Simulation summary

BaZnAsF in P4/nmm by r2SCAN => position of the strongest infrared absorption band 142 1/cm, intensity of the strongest IR band 518 km/mol, summed IR intensity ΣI_IR 1289 km/mol, largest ω_LO among the polar modes 353 1/cm
NbGd3O7 in Pnma, #62 by r2SCAN and HSE06 => position of the strongest infrared absorption band 236 1/cm, intensity of the strongest IR band 2430 km/mol, summed IR intensity ΣI_IR 13349 km/mol, largest ω_LO among the polar modes 874 1/cm
Ba3Te2O9 in P63/mmc, #194 by r2SCAN => position of the strongest infrared absorption band 700 1/cm, intensity of the strongest IR band 2060 km/mol, summed IR intensity ΣI_IR 7758 km/mol, largest ω_LO among the polar modes 759 1/cm
CrHfF6 in I4/mmm by r2SCAN+U and HSE06 => position of the strongest infrared absorption band 517 1/cm, intensity of the strongest IR band 1508 km/mol, summed IR intensity ΣI_IR 2674 km/mol, largest ω_LO among the polar modes 645 1/cm
CrBeNd3S7 in P63, #173 by r2SCAN and HSE06 => position of the strongest infrared absorption band 164 1/cm, intensity of the strongest IR band 1084 km/mol, summed IR intensity ΣI_IR 6004 km/mol, largest ω_LO among the polar modes 547 1/cm
SiTe (silicon monotelluride) in Cm, #8 by r2SCAN+rVV10 and r2SCAN => position of the strongest infrared absorption band 263 1/cm, intensity of the strongest IR band 194 km/mol, summed IR intensity ΣI_IR 297 km/mol, largest ω_LO among the polar modes 491 1/cm
gillespite-type CrBaSi4O10 by r2SCAN+U and HSE06 => position of the strongest infrared absorption band 1006 1/cm, intensity of the strongest IR band 2706 km/mol, summed IR intensity ΣI_IR 12243 km/mol, largest ω_LO among the polar modes 1285 1/cm
MnRb2Cl6 in Fm-3m, #225 by r2SCAN+U+rVV10 and HSE06 => position of the strongest infrared absorption band 349 1/cm, intensity of the strongest IR band 665 km/mol, summed IR intensity ΣI_IR 837 km/mol, largest ω_LO among the polar modes 369 1/cm